Calculated properties

Ge2ZrSnS2Se6 [P1]; DFT (LDA) (remark: doubtful: it includes the strain energy of another functional's geometry); GeSnSSe3–GeZrSSe3 mixing energy (Cm endmembers as reference) 18.64 meV per atom